First-principles data

Formula; Symmetry; System; Theory; Remark; Result; expt.
Cu₂HgSiTe₃S; Cm; Al-for-Si substitution; HSE06; -; "(0/-) CTL above the VBM 0.02 eV; (0/-) CTL below the CBM 0.77 eV"; -
Ge-III (0 0 1) surface; -; top layer a half layer of Ge, then Ge, Ge, Ge and Ge, from the bulk band edges; r2SCAN; -; ionization energy 4.98 eV; Ge (Fd-3m): ionisation energy = 4.74 eV (single crystal, cleaved surface after annealing at 450 K, p-type sample, photoelectric threshold)
palmierite-type Ba₃(PO₄)₂ (011̄5) surface; -; top layer 3 O, then O; r2SCAN; -; outward relaxation of surface O atoms relative to the slab center -0.11 Å; -
Fe₃Pt (1 1 1) surface; Fm3̄m; top layer Fe, then Fe and Pt and, on the other side, top layer Fe, then Pt; r2SCAN; -; "mean surface energy γ 2.23 J/m²; average tensile surface stress (τ_11 + τ_22)/2 0.1 N/m"; -
HfI4; C2/c; Zr on Hf's site; r²SCAN+rVV10 with HSE06 band edges; -; "number of unpaired electrons per defect of charge 0 0.00; number of unpaired electrons per defect of charge -1 1"; -
Mg₂C; Fm3̄m; Cu-for-Mg substitution; HSE06; -; "(0/-) CTL above the VBM 0.24 eV; (0/-) CTL below the CBM 1.16 eV"; -
2H-WSe₂; -; As-for-W substitution; r²SCAN+rVV10 with HSE06 band edges; further charges may be stable; "number of unpaired electrons per defect of charge 0 1; number of unpaired electrons per defect of charge -1 0.00"; -
MgGe2O5; P-1; interstitial O; HSE06; -; "(2+/+) CTL above the VBM 0.94 eV; (2+/+) CTL below the CBM 3.72 eV; (+/0) CTL above the VBM 1.00 eV; (+/0) CTL below the CBM 3.66 eV; (0/-) CTL above the VBM 2.89 eV; (0/-) CTL below the CBM 1.77 eV"; -
PtS; P42/m; N on S's site, in the growth that favours it most; r²SCAN with HSE06 band edges; -; defect formation energy E^f for a mid-gap Fermi level 3.39 eV; -
V₄Co₂N; Fd3̄m; neutral N vacancy, under nitrogen-rich conditions; r2SCAN; -; defect formation enthalpy ΔH_f 3.95 eV; -
Mo(Se₀.₇₅S₀.₂₅)₂; P6₃/mmc; randomly mixed alloy; HSE06; -; "computed E_g^SOC 1.40 eV; computed lowest direct bandgap 1.87 eV; computed E_g bowing factor 0.02 eV"; -
SrSn2Se3; Immm; (001) surface, ending in SnSe over SrSe, from the bulk band edges; r²SCAN+rVV10; -; ionization energy 5.23 eV; -